Calculated properties

InGaO3 (Cm) by PBE+D3 -> computed direct band gap 1.057 eV [experimental value: InGaO3 (β-Ga2O3 type, C2/m): band gap = 3.3 eV (approximate)]